Formula & System & Functional & Remark & Ionization rate constant K$_{iz}$ for Maxwellian electrons at T$_{e}$ = 2 eV [m³/s] & Ionization rate constant K$_{iz}$ for Maxwellian electrons at T$_{e}$ = 3 eV [m³/s] & Ionization rate constant K$_{iz}$ for Maxwellian electrons at T$_{e}$ = 5 eV [m³/s] & Ionization rate constant K$_{iz}$ for Maxwellian electrons at T$_{e}$ = 10 eV [m³/s] \\
\hline
gaseous SeMe(iPr) & name: isopropyl(methyl)selenium & binary-encounter-Bethe (BEB) theory on Hartree-Fock orbitals with an ωB97M-V threshold & not checked against measurements & 7.3e-16 & 4.5e-15 & 2.5e-14 & 1.2e-13 \\
gaseous TiHCl & name: chlorohydridotitanium & binary-encounter-Bethe (BEB) theory on Hartree-Fock orbitals with an ωB97M-V threshold & not checked against measurements; Hartree-Fock's electronic state may differ from DFT's & 3.3e-16 & 2.3e-15 & 1.4e-14 & 6.2e-14 \\
gaseous [AlF3]2 & name: aluminium trifluoride dimer & binary-encounter-Bethe (BEB) theory on Hartree-Fock orbitals with an ωB97M-V threshold & not checked against measurements; its ionization threshold is unsure & 1e-17 & 2.2e-16 & 3.2e-15 & 3.1e-14 \\
gaseous SiCl2(OH) & name: dichloro(hydroxo)silicon & binary-encounter-Bethe (BEB) theory on Hartree-Fock orbitals with an ωB97M-V threshold & not checked against measurements & 2.4e-16 & 1.9e-15 & 1.3e-14 & 6.9e-14 \\
gaseous GaHF2 & name: difluorohydridogallium & binary-encounter-Bethe (BEB) theory on Hartree-Fock orbitals with an ωB97M-V threshold & not checked against measurements & 1.7e-17 & 2.5e-16 & 2.7e-15 & 2.1e-14 \\
gaseous ZnCl(NEtMe) & name: chloro(ethylmethylamido)zinc & binary-encounter-Bethe (BEB) theory on Hartree-Fock orbitals with an ωB97M-V threshold & not checked against measurements & 5e-16 & 3.4e-15 & 2.1e-14 & 1.1e-13 \\
gaseous InH2(NHtBu) & name: (tert-butylamido)dihydridoindium & binary-encounter-Bethe (BEB) theory on Hartree-Fock orbitals with an ωB97M-V threshold & not checked against measurements & 5.2e-16 & 3.8e-15 & 2.3e-14 & 1.2e-13 \\
gaseous W(CO)4(N2) & name: tetracarbonyl(dinitrogen)tungsten & binary-encounter-Bethe (BEB) theory on Hartree-Fock orbitals with an ωB97M-V threshold & not checked against measurements; its ionization threshold is unsure; Hartree-Fock's electronic state may differ from DFT's & 1.1e-15 & 6e-15 & 2.8e-14 & 1.3e-13 \\
gaseous SnCl2(C2H4) & name: dichloro(ethylene)tin & binary-encounter-Bethe (BEB) theory on Hartree-Fock orbitals with an ωB97M-V threshold & not checked against measurements & 4.3e-16 & 3.5e-15 & 2.3e-14 & 1.1e-13 \\
gaseous MoCl5(NH2) & name: amidopentachloromolybdenum & binary-encounter-Bethe (BEB) theory on Hartree-Fock orbitals with an ωB97M-V threshold & not checked against measurements; Hartree-Fock's electronic state may differ from DFT's & 3.1e-16 & 3.2e-15 & 2.5e-14 & 1.4e-13 \\
gaseous Mo(NtBu)F & name: (tert-butylimido)fluoromolybdenum & binary-encounter-Bethe (BEB) theory on Hartree-Fock orbitals with an ωB97M-V threshold & not checked against measurements; Hartree-Fock's electronic state may differ from DFT's & 4.8e-16 & 3.3e-15 & 2.1e-14 & 1.1e-13 \\
gaseous Mo(dmae)2 & name: bis(2-dimethylaminoethoxo)molybdenum & binary-encounter-Bethe (BEB) theory on Hartree-Fock orbitals with an ωB97M-V threshold & not checked against measurements; Hartree-Fock's electronic state may differ from DFT's; a ground state's spin is unsure & 1.6e-15 & 8.7e-15 & 4.6e-14 & 2.3e-13 \\